formula & space group & case & method & remark & result \\
\hline
NiV2S4 (010) & C2/m & 7.9 Å film & r2SCAN meta-GGA & - & mean nearest-neighbour (NN) spacing 2.234 angstrom; slab thickness between the outermost nuclei 7.009 angstrom; shortest interatomic distance 2.152 angstrom \\
Na2PtI6 & R-3 & two-dimensional crystal, 1 layer & DFT-LDA & - & calculated min. direct gap 1.381 eV \\
CaYAgS3 (010) & P2_1/m & 7.8 Å film & DFT (PBEsol) & - & calculated VBM–CBM gap 1.82 eV \\
Pb2CdS2Se & P1 & - & DFT (PBEsol) & doubtful: it relaxed to a cell whose proportions differ from the given one's by over 8% & calculated min. direct gap 0.848 eV \\
CaMg2Cu2 & - & (010)-oriented slab, about 9 Å thick (on the ordered crystal's own axes) & r2SCAN meta-GGA & doubtful & D(E) averaged from about 0.2 eV below to about 0.2 eV above E_F 0.519 states/eV per atom \\
TiWCu & P4/nmm & - & EAM (force field) & without LO-TO splitting & highest phonon wavenumber at q = 0 (without LO–TO splitting) 261 cm⁻¹ \\
Zr3Au2In & P4/mmm & neutral zirconium vacancy (next to 8 Au and 4 Zr), 24-atom cell & HSE06 hybrid DFT & - & D(E) averaged from about 0.4 eV below to about 0.4 eV above E_F 0.711 states/eV per atom \\
ZrSe2Br2 & P-1 & two-dimensional crystal, 1 layer & r2SCAN meta-GGA & - & conduction band minimum below the vacuum level 4.39 eV \\
CaYPt4Sn2 & P-6m2 & (11-20) surface, 9.0 Å film & HISS & - & calculated VBM–CBM gap 0.00 eV \\
InGa3Al2N6 (10-10) & P31m & 4.8 Å film & HSE06 hybrid DFT & - & calculated min. direct gap 2.542 eV \\
MgAg2GeSe4 (100) & I-4 & 8.9 Å film & DFT (PBEsol) & - & conduction band minimum below the vacuum level 4.62 eV \\
CsCaMnCl6 (100) & C2 & 13.8 Å film & r²SCAN+rVV10 & - & maximum local spin moment 3.757 μB \\
Ba2GaSnAs & P2_1/m & - & HSE06 hybrid DFT & doubtful: it includes the strain energy of another functional's geometry & formation enthalpy -0.87 eV atom⁻¹ \\
orthorhombic ZnSiN2 & Pna2_1 & silver substituting for zinc, 1 in 8 & r2SCAN meta-GGA & - & substitutional energy 3.76 eV \\
Y3CuO6 (110) & P-1 & 5.8 Å film & r²SCAN+D3(BJ) & - & ionization potential 5.84 eV \\
FeIr3 & P4/mmm & cadmium substituting for iridium (site 1 of 2), 1 in 24 & DFT-LDA & - & D(E) averaged from about 0.4 eV below to about 0.4 eV above E_F 1.068 states/eV per atom; net magnetic moment of the simulation cell (spin only) 0.002 μB; maximum local spin moment 2.351 μB \\